Simulation summary

| crystal | case | theory | remark | result |
|---|---|---|---|---|
| elementary step CH3C(CH)O* + O* → CH3C(C)O* + OH* on Pt(111) | - | rev-vdW-DF2 | this method missed its lab check; a lower path, on which other bonds change too, may exist | ETS − EIS, with the reactants adsorbed separately as the initial state 1.40 eV |
| fluorinated w-ZnO(10-10), 11.9 F nm⁻² | Cl atom (bonded to 2 Zn of the surface) of reacted AlMe2Cl (split into C2H6Al (on F, O and Zn) and Cl (on Zn)), 0.75 nm⁻² coverage | PBEsol ΔSCF on r2SCAN+rVV10 geometries | its lab check passed, but had no case like this; the surface is metastable, as it has a lower form; other products may be lower | Cl 2p3/2 binding energy (referenced to the vacuum level of the adsorbate-free surface, calibrated to one measured line) 205.43 eV |